{"formula": "SiOCH model surface of methylated a-SiO2 (2.8 Si-CH3/nm², 1.4 OH/nm²)", "case": "reaction C3H9Si* + NH3 → C3H11NSi + H* at a full inhibitor layer of (dimethylamino)trimethylsilane (bound by SiMe3(NMe2) + H* → SiC3H9* + C2H7N; 0.7 per nm²), at a gas pressure of 10 Pa, in a 1.45 nm² simulation cell", "xc": "transition-state theory on r2SCAN+rVV10", "remark": "this method missed its lab check on layers' densities and losses; one patch of a glass that a learned potential made; the slab may have a lower form", "log10 of the rate constant of desorption of the gaseous product in s⁻¹ (250 °C)": 10.7, "log10 of the reaction probability per collision (250 °C)": -15.3}